According to HSE06, cubic barium hafnium niobium oxide (Ba₂HfNbO₆) (Fm3̄m, cubic) has a N(E) within ~0.2 eV of EF of 0.183 states/eV per atom.

According to vdW-DF-C09, orthorhombic Sc₄P₃S (Cmmm, orthorhombic) (+0.8% biaxial strain in the (100) plane) has a N(E) within ~0.2 eV of EF of 0.215 states/eV per atom, a strain energy per atom of 1.631 meV atom⁻¹ and a ⟨σ∥⟩ (tension positive) of 1.724 GPa.

According to v2-sregTM, trigonal intermetallic Mn₂Ga₃ (P3̄m1, trigonal) (-3.6% biaxial strain in the (0001) plane) has a N(E) within ~0.2 eV of EF of 0.649 states/eV per atom, a spin polarisation near the Fermi level of 24.12 % and a largest on-site spin moment of 1.810 Bohr magnetons.

At the MGGAC level, rhombohedral Ce₂SeH₄ (R3̄m, rhombohedral) shows a N(E) within ~0.2 eV of EF of 1.670 states/eV per atom, a spin polarisation near the Fermi level of 100 % and a largest on-site spin moment of 0.967 Bohr magnetons.

At the r2SCAN level, tetragonal intermetallic Pd₅Cu (P4/mmm, tetragonal) shows a N(E) within ~0.2 eV of EF of 1.704 states/eV per atom.

According to HSE06, TiW2TaSi4 (Pmm2) (remark: doubtful) has a N(E) within ~0.2 eV of EF of 0.265 states/eV per atom.

According to LAK, trigonal intermetallic Ca₂PdAu₃In₂ (P3m1, trigonal) has a N(E) within ~0.2 eV of EF of 0.449 states/eV per atom.

According to r2SCAN, tetragonal intermetallic MnCo₄Pd₄ (I4/mmm, tetragonal) has a N(E) within ~0.2 eV of EF of 0.670 states/eV per atom, a spin polarisation near the Fermi level of -55.88 %, a G_VRH of 61.46 GPa, a VRH Young's modulus of 164.8 GPa, a stiffness matrix element C11 of 279.4 GPa and a stiffness matrix element C12 of 85.61 GPa.

According to PBEsol, tetragonal intermetallic TiCr₅Ga₂ (P4̄m2, tetragonal) has a N(E) within ~0.2 eV of EF of 0.787 states/eV per atom.

At the optB88-vdW level, cubic intermetallic TiIr₂ (Fd3̄m, cubic) shows a N(E) within ~0.2 eV of EF of 1.323 states/eV per atom and an energy relative to the Cmmm phase of 432.6 meV atom⁻¹.

At the PBEsol level, cubic CaVO3 (Pm-3m) (on the lattice of SrVO3) shows a N(E) within ~0.2 eV of EF of 0.330 states/eV per atom and a spin polarisation near the Fermi level of 12.21 %.

At the r2SCAN+SOC level, orthorhombic PdO₂F (C222₁, orthorhombic) (-1.5% biaxial strain in the (010) plane) shows a N(E) within ~0.2 eV of EF of 0.455 states/eV per atom, a strain energy per atom of 2.661 meV atom⁻¹ and a ⟨σ∥⟩ (tension positive) of -2.566 GPa.